monoclinic Mo2SSe2Te (space group P21/m), atomically thin sheet, 2 layers by r2SCAN+D3(BJ) => direction-averaged hole mass mh (harmonic mean) 1.826 m₀
monoclinic CdMgMoO8W (space group P2) by GGA-PBE (remark: doubtful) => direction-averaged hole mass mh (harmonic mean) 2.499 m₀
InGa4P3As2 (space group Cm) by GGA-PBEsol => direction-averaged hole mass mh (harmonic mean) 0.141 m₀, VRH shear modulus G 43.85 GPa, isotropic Young's modulus in the Voigt–Reuss–Hill (VRH) scheme 109.9 GPa, Hill-averaged Poisson ratio 0.253, hardness (Vickers, empirical estimate) 6.622 GPa
rhombohedral LiNaNbO6Ta (space group R3) by DFT-LDA => direction-averaged hole mass mh (harmonic mean) 2.880 m₀
beta-lithium sulfate (space group P21/c) by GGA-PBE (remark: doubtful) => direction-averaged hole mass mh (harmonic mean) 6.707 m₀
monoclinic CdMg2OS3Zn (space group Pm) by GGA-PBEsol => direction-averaged hole mass mh (harmonic mean) 0.626 m₀, VRH shear modulus G 21.26 GPa, isotropic Young's modulus in the Voigt–Reuss–Hill (VRH) scheme 58.13 GPa, highest Gamma-point phonon wavenumber of the calculated cell 545.3 cm^-1, enthalpy of mixing ΔH_mix from the Pm end members Mg2CdZnO4 and Mg2CdZnS4 20.71 meV atom⁻¹, Hill-averaged Poisson ratio 0.367
In2Ga2S3Te (space group Cm) by DFT-LDA => direction-averaged hole mass mh (harmonic mean) 0.246 m₀
α-GeSe (space group Pnma), sheet, 1 layer by GGA-PBE (remark: doubtful) => direction-averaged hole mass mh (harmonic mean) 0.193 m₀
rhombohedral indium monoselenide (space group R3m), atomically thin sheet, 2 layers by GLLB-SC => direction-averaged hole mass mh (harmonic mean) 2.354 m₀
cubic Br6Cd2CsRb (space group Fm-3m) by rev-vdW-DF2 (remark: doubtful) => direction-averaged hole mass mh (harmonic mean) 1.182 m₀
MgGa2SnN4 (space group Pm) by GGA-PBEsol (remark: doubtful) => direction-averaged hole mass mh (harmonic mean) 0.497 m₀
YScInN3 (space group Imm2) by PW91 => direction-averaged hole mass mh (harmonic mean) 0.626 m₀